A Cl atom (in ClH2Si; bonded to Si) of reacted SiH2Cl2 (split into ClH2Si (on P) and Cl (on In)) on bare (110) face of InP (coverage 0.68 per nm²) was studied in PBEsol ΔSCF on r2SCAN+rVV10 geometries (remark: not checked against measurements; other products may be lower), where its chemical shift ΔEb of the chlorine 2p3/2 binding energy relative to chlorine bonded to silicon in SiH2Cl2 vapour equals -1.64 eV.

A Cl atom (bonded to Ti, and to Al of the surface; one of 2 alike) of intact adsorbed TiCl4 on AlN(0001) with 3/4 ML of F (1 ML = one per top-layer Al atom) (coverage 1.00 per nm²) was studied in PBEsol ΔSCF on r2SCAN+rVV10 geometries (remark: not checked against measurements; the slab has an unscreened polarization field; a bond of the surface opens), where its chemical shift ΔEb of the chlorine 2p3/2 binding energy relative to chlorine bonded to titanium in TiCl4 vapour equals -0.53 eV.

A Cl atom (bonded to Nb; Cl-Nb 2.33 Å) of intact adsorbed NbCl5 on hydroxylated monoclinic HfO2(-111), with 2.3 terminal OH and 2.3 bridging OH per nm² (coverage 0.76 per nm²) was studied in HSE06 ΔSCF on r2SCAN+rVV10 geometries (remark: not checked against measurements; a bond of the surface opens), where its Cl 2p3/2 CLS relative to gas-phase NbCl5 (Cl bonded to Nb, averaged over 5 atoms) equals -2.23 eV.

Within PBEsol ΔSCF on r2SCAN+rVV10 geometries, a Cl atom (in ClH2Si; bonded to Si; accepting an H bond from O) of reacted SiH2Cl2 (split into ClH2Si (on O) and Cl (on Ta)) on amorphous Ta2O5 with a surface OH density of 4.7 nm⁻² (coverage 0.79 per nm²) (remark: not checked against measurements; one small patch, and a learned potential made the glass; the surface is metastable, as it has a lower form; other products may be lower) is found to have a chemical shift ΔEb of the chlorine 2p3/2 binding energy relative to chlorine bonded to silicon in SiH2Cl2 vapour of -1.75 eV.

Within r2SCAN ΔSCF on r2SCAN+rVV10 geometries, a Cl atom (in Cl3Si; bonded to Si, and to Rh of the surface; one of 2 alike) of the adsorbed product of the step SiCl4 → SiCl3* + Cl* on bare Rh(111) (coverage 1.01 per nm²) (remark: not checked against measurements; the product may have lower forms) is found to have a Cl 2p3/2 BE shift (after adding the work function of the surface without adsorbates, reference: Cl attached to Si in SiCl4 vapor) of -2.51 eV, a Cl 2p3/2 BE shift, initial-state part (adsorbate-free surface WF added, reference: Cl bonded to Si in gas-phase SiCl4) of 0.42 eV and an electronic relaxation part of the work-function-corrected chlorine 2p3/2 XPS shift vs. Cl attached to Si in SiCl4 vapour (Φ of the adsorbate-free surface added) of -2.93 eV.

A Cl atom (in Cl3Si; bonded to Si, and to Ti of the surface; one of 4 alike) of the adsorbed product of the step Si2Cl6 → SiCl3* + SiCl3* (SiCl3 = trichlorosilyl) on bare (100) face of TiN (coverage 0.86 per nm²) was studied in r2SCAN ΔSCF on r2SCAN+rVV10 geometries (remark: not checked against measurements; the product may have lower forms), where its Cl 2p3/2 BE shift (after adding the work function of the surface without adsorbates, reference: Cl attached to Si in Si2Cl6 vapor) equals -3.82 eV, its Cl 2p3/2 BE shift, initial-state part (adsorbate-free surface WF added, reference: Cl bonded to Si in gas-phase Si2Cl6) equals -1.68 eV and its electronic relaxation part of the work-function-corrected chlorine 2p3/2 XPS shift vs. Cl attached to Si in Si2Cl6 vapour (Φ of the adsorbate-free surface added) equals -2.14 eV.

Within PBEsol ΔSCF on r2SCAN+rVV10 geometries, a Cl atom (bonded to Sn of the surface) of reacted SiMe3Cl (split into C3H9Si (on O) and Cl (on Sn)) on bare (110)-oriented surface of rutile-structured SnO2 (coverage 0.78 per nm²) (remark: not checked against measurements; other products may be lower) is found to have a Cl 2p3/2 binding energy minus that of Cl bonded to Si in gaseous SiMe3Cl of -1.15 eV.

A Cl atom (bonded to 3 Pd of the surface) of reacted SiCl4 (split into Cl3Si (on Pd) and Cl (on Pd)) on uncovered (111) face of palladium (coverage 0.95 per nm²) was studied in r2SCAN ΔSCF on r2SCAN+rVV10 geometries (remark: not checked against measurements; other products may be lower), where its Cl 2p3/2 BE shift (after adding the work function of the surface without adsorbates, reference: Cl attached to Si in SiCl4 vapor) equals -3.44 eV, its Cl 2p3/2 BE shift, initial-state part (adsorbate-free surface WF added, reference: Cl bonded to Si in gas-phase SiCl4) equals 0.22 eV and its electronic relaxation part of the work-function-corrected chlorine 2p3/2 XPS shift vs. Cl attached to Si in SiCl4 vapour (Φ of the adsorbate-free surface added) equals -3.66 eV.

Within RPBE ΔSCF on r2SCAN+rVV10 geometries, a Cl atom (bonded to Ta, and to Ni of the surface; Cl-Ta 2.39 Å, Cl-surface Ni 2.26 Å) of intact adsorbed TaCl5 on bare NiSi(010), in the setting Pnma, whose b is the shortest axis (coverage 0.89 per nm²) (remark: not checked against measurements; the thin slab distorts; the surface is metastable, as it has a lower form; at best metastable, as a reacted form is lower) is found to have a ΔEB(Cl 2p3/2) + Φ(adsorbate-free surface), relative to the average over 5 Cl bonded to Ta in gaseous TaCl5 of -2.18 eV.

Within r2SCAN ΔSCF on r2SCAN+rVV10 geometries, a Cl atom (bonded to 3 Cu of the surface; one of 2 alike) of the adsorbed product of the step MoCl4* → MoCl3* + Cl* (earlier: MoCl5 dissociates at its bond to Cl) on bare Cu(111) (coverage 1.14 per nm²) (remark: not checked against measurements; the product may have lower forms) is found to have a Cl 2p3/2 BE shift (after adding the work function of the surface without adsorbates, reference: Cl attached to H in HCl vapor) of -4.25 eV, a Cl 2p3/2 BE shift, initial-state part (adsorbate-free surface WF added, reference: Cl bonded to H in gas-phase HCl) of 0.10 eV and an electronic relaxation part of the work-function-corrected chlorine 2p3/2 XPS shift vs. Cl attached to H in HCl vapour (Φ of the adsorbate-free surface added) of -4.35 eV.

A Cl atom (in Cl2W; bonded to W, and to 3 Mo of the surface) of reacted WCl6 (split into Cl2W (on Mo) and 4 × Cl (on Mo)) on uncovered (110) face of molybdenum (coverage 0.89 per nm²) was studied in PBEsol ΔSCF on r2SCAN+rVV10 geometries (remark: not checked against measurements; other products may be lower), where its Cl 2p3/2 BE shift (after adding the work function of the surface without adsorbates, reference: Cl attached to W in WCl6 vapor) equals -1.07 eV.

Within r2SCAN ΔSCF on r2SCAN+rVV10 geometries, a Cl atom (in AlCl; bonded to Al) of the adsorbed product of the step O-H* + O-AlMeCl* → (O)2AlCl* + CH4 (earlier: AlMe2Cl monomer binds at O-H and loses Me as CH4) on hydroxylated hexagonal La2O3(0001), with 10.0 OH per nm² (coverage 0.83 per nm²) (remark: not checked against measurements; one of several forms of this termination; the surface is metastable, as it has a lower form; the product may have lower forms; a little less sure, as it converged slowly) is found to have a Cl 2p3/2 core-electron binding-energy shift relative to molecular dimethylaluminium chloride in the gas phase, Cl bound to Al of -2.78 eV and a final-state (screening) part of the Cl 2p3/2 shift (relative to Cl bonded to Al in gaseous AlMe2Cl) of -0.91 eV.

A Cl atom (in Cl3Si; bonded to Si, and to Ti of the surface; Cl-Si 2.18 Å, Cl-surface Ti 2.66 Å) of the adsorbed product of the step Si2Cl6 → SiCl3* + SiCl3* (SiCl3 = trichlorosilyl) on bare (110)-oriented surface of rutile-structured TiO2 (coverage 0.87 per nm²) was studied in PBEsol ΔSCF on r2SCAN+rVV10 geometries (remark: not checked against measurements; the product may have lower forms), where its chemical shift ΔEb of the chlorine 2p3/2 binding energy relative to chlorine bonded to silicon in Si2Cl6 vapour equals -1.78 eV.

A Cl atom (bonded to W; accepting an H bond from O) of intact adsorbed WOCl4 on hydroxylated α-Al2O3(0001), with 15.3 bridging OH per nm² (coverage 0.73 per nm²) was studied in HSE06 ΔSCF on r2SCAN+rVV10 geometries (remark: not checked against measurements; a bond of the surface opens), where its chemical shift ΔEb of the chlorine 2p3/2 binding energy relative to chlorine bonded to tungsten in WOCl4 vapour equals -3.54 eV.

Within RPBE ΔSCF on r2SCAN+rVV10 geometries, a Cl atom (in Cl2MoO; bonded to Mo) of the adsorbed product of the step MoO2Cl2 → MoOCl2* + O* on bare Ir(111) (coverage 0.98 per nm²) (remark: not checked against measurements; the product may have lower forms) is found to have a Cl 2p3/2 BE shift (after adding the work function of the surface without adsorbates, reference: Cl attached to Mo in MoO2Cl2 vapor) of -2.84 eV.

A Cl atom (bonded to Si of the surface; Cl-surface Si 2.11 Å) of reacted Cl2 (split into 2 × Cl (on Si)) on Cl-terminated Si0.5Ge0.5(100)-(2×1) (one Cl per dimer atom) (coverage 0.82 per nm²) was studied in HSE06 ΔSCF on r2SCAN+rVV10 geometries (remark: not checked against measurements; one random arrangement of the alloy; other products may be lower), where its Cl 2p3/2 binding energy shift relative to Cl bonded to Cl in gas-phase Cl2 equals -3.16 eV.

Within RPBE ΔSCF on r2SCAN+rVV10 geometries, a Cl atom (bonded to Mo, and to Ta of the surface; Cl-Mo 2.42 Å, Cl-surface Ta 2.40 Å) of intact adsorbed MoOCl4 on bare, distorted (100) surface of cubic TaN (coverage 0.65 per nm²) (remark: not checked against measurements; the thin slab distorts; the surface is metastable, as it has a lower form; partly dissociated, with a bond stretched by over 18%; the slab is probably too thin, so it may be 0.4 eV off; at best metastable, as a reacted form is lower) is found to have a Cl 2p3/2 BE shift (after adding the work function of the surface without adsorbates, reference: Cl attached to Mo in MoOCl4 vapor) of -3.14 eV.

Within HSE06 ΔSCF on r2SCAN+rVV10 geometries, a Cl atom (bonded to 2 Zr of the surface) of reacted PCl3 (split into Cl2P (on O and Zr) and Cl (on Zr)) on clean m-ZrO2(-111) (coverage 0.75 per nm²) (remark: not checked against measurements; other products may be lower) is found to have a chemical shift ΔEb of the chlorine 2p3/2 binding energy relative to chlorine bonded to phosphorus in PCl3 vapour of -3.11 eV.

A Cl atom (bonded to Hf; one of 4 alike) of intact adsorbed HfCl4 on amorphous Si2N2O terminated with 1.7 NH2, 3.4 OH and 3.4 NH per nm² (coverage 0.85 per nm²) was studied in PBEsol ΔSCF on r2SCAN+rVV10 geometries (remark: not checked against measurements; one small patch, and a learned potential made the glass; the surface is metastable, as it has a lower form), where its chemical shift ΔEb of the chlorine 2p3/2 binding energy relative to chlorine bonded to hafnium in HfCl4 vapour equals -2.49 eV.

A Cl atom (in AlCl2; bonded to Al, and to Ga of the surface) of reacted AlCl3 (split into AlCl2 (on Ga and O) and Cl (on Ga)) on clean β-Ga2O3(010) surface (coverage 0.73 per nm²) was studied in PBEsol ΔSCF on r2SCAN+rVV10 geometries (remark: not checked against measurements; the surface is metastable, as it has a lower form; other products may be lower), where its chemical shift ΔEb of the chlorine 2p3/2 binding energy relative to chlorine bonded to aluminum in AlCl3 vapour equals -0.53 eV.

A Cl atom (in ClSi; bonded to Si) of reacted SiCl4 (split into ClSi (on Ta) and 3 × Cl (on Ta)) on bare Ta(110) (coverage 0.81 per nm²) was studied in PBEsol ΔSCF on r2SCAN+rVV10 geometries (remark: not checked against measurements; other products may be lower), where its Cl 2p3/2 BE shift (after adding the work function of the surface without adsorbates, reference: Cl attached to Si in SiCl4 vapor) equals -2.90 eV.

A Cl atom (bonded to Ge of the surface; accepting an H bond from O) of reacted HfCl4 (split into Cl3HHfO (with OH from the slab, on O) and Cl (on Ge)) on Ge(100)-(2×1) slab with one OH at the same end of every dimer in a row and one H at the opposite end (coverage 0.78 per nm²) was studied in r2SCAN ΔSCF on r2SCAN+rVV10 geometries (remark: not checked against measurements; other products may be lower), where its chemical shift ΔEb of the chlorine 2p3/2 binding energy relative to chlorine bonded to hafnium in HfCl4 vapour equals -2.70 eV, its initial-state contribution to the Cl 2p3/2 core-level shift relative to Cl bonded to Hf in gas-phase HfCl4 equals -0.65 eV and its final-state term of ΔBE(Cl 2p3/2) vs. gas-phase HfCl4 (reference Cl bonded to Hf) equals -2.05 eV.